{"compound": "BaAuBiSe3", "space_group": "No. 11", "method": "GGA-PBEsol", "volume [Å³ per atom]": 27.9}